With BLYP, we obtain for the (110) surface plane of Nb-Co-Ga compound NbCo2Ga in Fm-3m (8.3 Å film) a net moment of 0.07 μB/atom.

With HSE06, we obtain for Cu2Ge3O8 in C2/m (remark: not the ground state) a net moment of 0.15 μB/atom.

Calculations on vanadium niobium oxide (VNbO4) in C2/m with LDA yield a net moment of 0.33 μB/atom.

With r2SCAN, we obtain for Hf3TiBr10I2 in Cm a net moment of 0.12 μB/atom.

Calculations on the (11-20) surface plane of titanium tungsten oxide (Ti6WO12) in R-3 (9.0 Å film) with r2SCAN+D3(BJ) yield a net moment of 0.21 μB/atom.

With r2SCAN, we obtain for the Fe-Co-Pt compound Fe2Co3Pt4 in C2/m a net moment of 1.53 μB/atom.

With HSE06, we obtain for the (010) surface of FeCr2Se4 in C2/m (3.6 Å film) a net moment of 1.43 μB/atom.

With optB88-vdW, we obtain for RuCoNiCu2Al5 in Amm2 a net moment of 0.01 μB/atom.

Calculations on manganese(II) oxide in P4_2/mmc with PBEsol yield a net moment of 1.59 μB/atom.

With PBEsol, we obtain for the (110) surface plane of Ti-V-Co compound Ti3VCo4 in P4/mmm (4.1 Å film) a net moment of 0.00 μB/atom.

Calculations on the (010) surface plane of potassium ruthenium lead oxide (KRuPb2O6) in P2_1/c (6.3 Å film) with HSE06 yield a net moment of 0.10 μB/atom.

Calculations on D03 Mg3Tb with r2SCAN yield a net moment of 1.50 μB/atom.

With r2SCAN, we obtain for the (0001) surface of Co4Ni3 in P63/m (4.0 Å film) a net moment of 1.39 μB/atom.

Calculations on the (100) surface plane of Fe-Ni compound Fe3Ni2 in Pmna (8.0 Å film) with BEEF-vdW yield a net moment of 1.89 μB/atom.

With PBEsol, we obtain for the (100) surface plane of Fr2MoOCl5 in I4mm (3.6 Å film) a net moment of 0.11 μB/atom.

With HISS, we obtain for the (110) surface of MnRh2Ga in Fm-3m (8.4 Å film) a net moment of 1.28 μB/atom.